DFT results

Crystal, Space group, System, Functional, Remark, Result, observed
In2PAs, P-4m2, -, r²SCAN, without LO-TO splitting, highest-frequency Γ mode without LO–TO splitting 298 cm-1, -
GaSe, -, "two-dimensional structure, constrained to the GaTe lattice", HSE06@PBE, -, conduction band minimum below the vacuum level 4.13 eV, -
Hf3As4, I-43d, -, MS2, doubtful: it includes the strain energy of another functional's geometry, E_form -0.86 eV per atom, -
Cd2SeTe, R3m, -3% equibiaxial strain in (0001), PET-OMat-S (machine-learned potential), -, average volume per atom 31.9 Å3/atom, -
SrLaCu10, P6/mmm, -, GGA-PBE, -, E_form -0.11 eV per atom, -
Mo2Te3S, -, "two-dimensional structure, isotropic in-plane strain of +1.2%", r²SCAN, -, strain energy 3.631 meV/atom; average in-plane stress (tensile positive) 1.376 N/m, -
SnGeS4, -, "two-dimensional structure, constrained to the SnGeSe4 lattice", GGA-PBE, -, theoretical band-gap energy 1.00 eV, -
K5PH2, P4/mmm, -, PBE+D3(BJ), -, average volume per atom 30.2 Å3/atom, -
WAs2, C2/m, "-2.4% biaxial strain parallel to (010), zero out-of-plane strain", PET-OMat-S (machine-learned potential), -, "strain energy 23.55 meV/atom; average in-plane normal stress (+ tensile, − compressive) -9.722 GPa", -
MoReS4, Pm, "+1% [100] uniaxial strain, lateral dimensions fixed", r2SCAN+D3(BJ), -, average nearest-neighbour interatomic distance 2.383 Å; min. S–1NN distance 2.366 Å; longest S–neighbour distance in the first coordination sphere 2.459 Å, -
Ti3VO8, C222, -1% uniaxial strain along [100], PET-OMat-S (machine-learned potential), -, strain energy 0.571 meV/atom; uniaxial normal stress (compression negative) -1.556 GPa, -
Ni3Sb, Pmmn, -1% uniaxial strain along [001], GGA-PBE, -, longest Ni–neighbour distance in the first coordination sphere 2.702 Å; average lateral strain 0.364 %, -
SnSiO4, P-3m1, -, PBEsol+U, -, conduction-band effective mass 0.42 mₑ, -
Pd, Fm-3m, -, GGA-PBE, -, C44 63.72 GPa; ν (Hill average) 0.382; polycrystalline P-wave velocity 4.425 km s⁻¹; v_t (polycrystal) 1.937 km s⁻¹; Debye temperature derived from elastic moduli 262.2 K, "C44 = 71.73 GPa (cubic, single crystal, 300 K), Poisson's ratio = 0.372, longitudinal speed of sound = 4540 m/s (fcc, 293 K), transverse speed of sound = 2.005 km/s (cubic, 0 K), Debye temperature = 274 K (bulk value)"
GeSnS2, Pma2, -, rev-vdW-DF2, -, crystallographic density D_x 4.487 g/cm³; average nearest-neighbour interatomic distance 2.522 Å; cell parameter a 5.671 Å; lattice parameter b 5.824 Å; c-axis lattice parameter 5.726 Å; mean radius of the first coordination shell around the sulfur site 2.677 Å, -
Sn5Si7, Cm, -, GGA-PBE, -, average volume per atom 26.8 Å3/atom, -
Si2GeN4, P21/m, -, LAK, -, average volume per atom 11.2 Å3/atom, -
TaNbP2, P-6, -, GGA-PBEsol, doubtful, N(E) within ~0.4 eV of E_F 0.367 states/eV per atom, -
ScInN2, P4/mmm, -, r²SCAN, doubtful, directionally averaged hole effective mass (harmonic mean) 0.535 mₑ, -
SnZnS2, -, two-dimensional structure, GGA-PBEsol, doubtful, valence band maximum below the vacuum level 5.98 eV, -
Pb2TeO5, C2/m, -, GGA-PBE, -, conduction-band effective mass 0.58 mₑ, -
NiAs-type CoSb, P63/mmc, -, GGA-PBEsol, -, N(E) within ~0.2 eV of E_F 0.636 states/eV per atom; average v_F 5.171 10⁵ m/s, -
Bi3SbSe6, -, sheet, PBE0@PBE, -, theoretical band-gap energy 1.82 eV, -
InAlAsBi, P3m1, -, optB88-vdW, -, frequency of the lowest Γ-point optical mode (negative values denote imaginary frequencies) 32.53 cm-1, -